| crystal | symmetry | method | bulk modulus K [GPa] |
|---|---|---|---|
| InTiHf3 | Imm2, #44 | GGA-PBEsol | 112 |
| BiAgLiNa | F-43m, #216 | GGA-PBEsol | 41 |
| TiNbV4 | F-43m | GGA-PBEsol | 179 |
| Al2GaB2P5 | Cm | GGA-PBEsol | 106 |